First-principles data

amorphous Al2O3 with 7.2 F per nm², surface Al atom (bonded to F and 3 O; 1.6 Å below the adsorbate-free surface's top heavy atom) beside intact adsorbed H2O, coverage 0.90 per nm² | r2SCAN ΔSCF on r2SCAN+rVV10 geometries (remark: its lab check passed, but had no case like this; one small patch, and a learned potential made the glass; the surface is metastable, as it has a lower form; a bond of the surface opens) | EB(Al 2p3/2) − EB(substrate Al 2p3/2): -0.12 eV | initial-state contribution to the Al 2p3/2 core-level shift relative to the substrate peak: -0.57 eV | ΔBE_final(Al 2p3/2) vs. substrate peak: 0.45 eV